DFT results

[DFT (PBEsol)] chalcopyrite CuTlTe2, (001) in-plane biaxial strain of -1.5%, no out-of-plane cell relaxation: density of states within about 0.2 eV of the Fermi energy = 0.106 states/eV per atom, E_strained − E_unstrained = 4.367 meV atom⁻¹, average in-plane normal stress (+ tensile, − compressive) = -1.605 GPa
[r2SCAN+SOC] LuScCS (space group R3m, no. 160): density of states within about 0.2 eV of the Fermi energy = 0.032 states/eV per atom
[DFT (PBEsol)] Mo2GaC MAX phase (space group P63/mmc, no. 194): density of states within about 0.2 eV of the Fermi energy = 0.557 states/eV per atom
[rev-vdW-DF2] TiSnTaSe6 (space group P3m1, no. 156): density of states within about 0.2 eV of the Fermi energy = 0.363 states/eV per atom
[DFT (PBEsol)] Pb2Ge3C (space group Cm, no. 8), under 2 GPa pressure: density of states within about 0.2 eV of the Fermi energy = 0.140 states/eV per atom
[SG4] LaRhAl4Si2 (space group P4/mmm, no. 123): density of states within about 0.2 eV of the Fermi energy = 0.317 states/eV per atom
[LAK] HfPd2Si (space group P63/mmc, no. 194), in the HfPd2Al lattice: density of states within about 0.2 eV of the Fermi energy = 0.624 states/eV per atom
[SCAN] TiNiIrAl (space group F-43m, no. 216), under 8 GPa pressure: density of states within about 0.2 eV of the Fermi energy = 0.612 states/eV per atom, ⟨vF⟩ = 3.956 10⁵ m/s
[DFT (r2SCAN)] TaNiAs (space group P-62m): density of states within about 0.2 eV of the Fermi energy = 0.503 states/eV per atom
[DFT (PBEsol)] InGeTe2 (space group R-3m, no. 166): density of states within about 0.2 eV of the Fermi energy = 0.413 states/eV per atom, ⟨vF⟩ = 7.501 10⁵ m/s
[DFT (r2SCAN)] Sc2Pd3Sn2 (space group R3m, no. 160): density of states within about 0.2 eV of the Fermi energy = 0.639 states/eV per atom
[DFT-LDA] YNi3Cu2 (space group P6/mmm, no. 191): density of states within about 0.2 eV of the Fermi energy = 0.638 states/eV per atom
[revTPSS] HfPb2 (space group P4/nmm, no. 129), in the HfSb2 lattice: density of states within about 0.2 eV of the Fermi energy = 0.625 states/eV per atom
[r2SCAN+rVV10] Ir2Si3 (space group P63/mmc): density of states within about 0.2 eV of the Fermi energy = 0.290 states/eV per atom
[DFT (PBEsol)] Cu2Ga3 (space group P-3m1): density of states within about 0.2 eV of the Fermi energy = 0.382 states/eV per atom
[DFT (PBEsol)] VPd7 (space group I4/mmm, no. 139), uniaxial strain ∥ [110]: -1%: density of states within about 0.2 eV of the Fermi energy = 1.038 states/eV per atom, E_strained − E_unstrained = 1.187 meV atom⁻¹, uniaxial stress (tension positive) = -2.479 GPa